DFT results

## nitrogen vacancy with an added oxygen atom near the interface of Si3N4 deposited on the polar faces of Al0.25Ga0.75N, in the Al0.25Ga0.75N layer, 3.9 Å from its metal-polar (0001) boundary with Si3N4 (interface 1)
HISS results
remark: one site in one model; shallow levels aren't counted
charge state with minimum formation energy at the Al0.25Ga0.75N VBM: 1 e
q (EF at Al0.25Ga0.75N CBM): -1 e

## Se replacing a dangling-bond N atom whose three back-bonds go to Al, near the Al2O3/Al0.25Ga0.75N(0001) interface, 1.3 Å from the Al2O3/N-face Al0.25Ga0.75N(000-1) interface (interface 2), on the Al0.25Ga0.75N side
HISS results
remark: one site in one model; shallow levels aren't counted; the carrier is trapped on other atoms nearby
charge state with minimum formation energy at the Al0.25Ga0.75N VBM: 1 e
q (EF at Al0.25Ga0.75N CBM): 0.00 e